First-principles data

| crystal | symmetry | system | method | result |
|---|---|---|---|---|
| orthorhombic Y2Zn2Al | Immm | wavelength: 300, thickness: 10 | PBE, for the best-conducting or the mean polarisation | lowest plasmon energy for the electric field along the most conductive direction or averaged over directions 12.84 eV |
| trigonal K2Ga2O(BO3)2 | P321 | - | r2SCAN+rVV10 | ΔE_f -2.36 eV per atom |
| tetragonal BaSnF4 | - | - | the Bethe-Salpeter equation (on r2SCAN's bands) | lowest singlet exciton binding energy from the Bethe–Salpeter equation 0.938 eV; E(first bright exciton) − E(S_1) 0.000 meV; total oscillator strength density of the lowest-lying bright exciton 6.46 per nm³; lowest bright exciton oscillator strength for optimally polarised light 9.7 per nm³; singlet–triplet energy gap ΔE_ST 594.7 meV |
| KSrRh4B4 | P4/mmm | - | PBEsol | theoretical band gap E_g 0.00 eV |
| orthorhombic LiScS2 | Cmmm | - | r2SCAN | ΔE_f -1.97 eV per atom |
| wurtz-kesterite Li2ZnSnS4 | - | - | the Wannier-Mott model (on r2SCAN's masses and permittivity) | Wannier-Mott exciton radius 9.4 angstrom; E_b (Wannier-Mott) 0.165 eV |
| triclinic Na3Th(PO4)(P2O7) | P-1 | - | r2SCAN | ε_inf 2.73; minimum optical vibrational frequency 48 cm^-1; wavenumber of the highest vibrational mode at the Brillouin zone center with TO–LO splitting 1235 cm^-1; 1/ε_∞ − 1/ε_0 0.277 |
| cubic LuScPt2 | Fm-3m | wavelength: 633, thickness: 10 | PBEsol | CIELAB b* 28; chroma C* 29; solar absorptance of a flat surface 36 %; visible light transmittance of a film 10 nm thick 46 %; energy width of the hyperbolic regime 0.00 eV; reflectance difference between polarizations at 633 nm 0 points |